{"compound": "amorphous InGaZnO4 of low density (5.53 g/cm³)", "system": "Ga atom (neighbours O at 1.83, 1.87 and 1.88 Å; H at 1.66 Å; nearest metal Ga at 2.95 Å; 1.66 Å from the defect) at an O vacancy holding one H (charge 0; as H on metal; the missing O was bonded to 1 In, 1 Ga and 2 Zn; nearest metals Ga at 1.9 Å, Zn at 2.0 Å, In at 2.2 Å, Zn at 2.7 Å and Ga at 3.5 Å)", "method": "r²SCAN", "remark": "a learned potential made the glass; it may ionize in a larger cell; this form is never the stable one in HSE06", "s-channel spin population in the atom's projector augmented-wave sphere [electrons]": 0.006, "α minus β p-electron population in the atom's PAW sphere [electrons]": 0.008, "net spin of d character in the atom's projector augmented-wave sphere [electrons]": 0.002}
{"compound": "amorphous mixed oxide of indium, gallium and zinc in the atomic proportions 1:3:2", "system": "O atom (neighbours Ga at 1.89 Å (which has 4 O), Ga at 1.95 Å (3 O), In at 2.24 Å (6 O), In at 2.32 Å (6 O); 3.28 Å from the defect) at an O vacancy holding one H (charge 0; as H on metal; the missing O was bonded to 2 Ga and 1 Zn; nearest metals Ga at 1.7 Å, Zn at 1.9 Å, Ga at 1.9 Å, Ga at 2.9 Å and Zn at 3.5 Å)", "method": "HSE06 on r2SCAN geometries", "remark": "a learned potential made the glass; this form is never the stable one in HSE06", "s-channel spin population in the atom's projector augmented-wave sphere [electrons]": 0.008, "α minus β p-electron population in the atom's PAW sphere [electrons]": 0.056}
{"compound": "amorphous gallium-zinc oxide (1:1 Ga:Zn)", "system": "O atom (neighbours Ga at 1.81 Å (which has 3 O), Zn at 1.88 Å (4 O), Zn at 1.93 Å (5 O); 2.7 Å from the defect) at an O vacancy holding one H (charge 0; as H on metal; the missing O was bonded to 2 Ga and 1 Zn; nearest metals Zn at 1.8 Å, Ga at 1.9 Å, Zn at 2.5 Å, Ga at 2.8 Å and Ga at 3.3 Å)", "method": "HSE06 on r2SCAN geometries", "remark": "a learned potential made the glass; this form is never the stable one in HSE06", "s-channel spin population in the atom's projector augmented-wave sphere [electrons]": 0.006, "α minus β p-electron population in the atom's PAW sphere [electrons]": 0.052}